{"compound": "otherwise passivated Si(001)-(2×1):Cl surface", "system": "reaction Si(SiH3)4(g) → Si(SiH3)3* + SiH3* (dissociative adsorption) at the two atoms of one dimer (bare Si and bare Si), 2.36 nm² supercell", "method": "rev-vdW-DF2//r2SCAN+rVV10", "remark": "not checked against measurements", "reactant adsorption energy (negative if bound) [eV]": -1.20, "relative energy of the product (non-interacting reactants taken as zero) [eV]": -1.90}
{"compound": "hydroxylated α-cristobalite SiO₂(101) with 4.9 single silanols per nm²", "system": "reaction O-Zr(NMe2)3* + NH3 → O-Zr(NH2)(NMe2)2* + HNMe2 (co-reactant's ligand exchange; following O-H* + Zr(NMe2)4 → O-Zr(NMe2)3* + HNMe2; the grafted Zr is bonded to one O and one OH of the surface), 1.63 nm² surface cell", "method": "HSE06-D3(BJ)//r2SCAN+rVV10", "remark": "not checked against measurements", "adsorption energy before reaction (negative if bound) [eV]": -0.64, "reaction energy at the most stable site found, from separated reactants to separated products [eV]": -0.04}